Computed values

DFT-HSE06 gives the (10$\bar{1}$0) facet of Ru$_3$V (space group P6$_3$/mmc, #194) (4.7 Å thick film) a DOS near E$_F$ (about ±0.2 eV) of 0.916 states/eV per atom.
r2SCAN+SOC gives Bi$_2$In$_2$CuAg (space group F222, #22) a DOS near E$_F$ (about ±0.2 eV) of 0.407 states/eV per atom.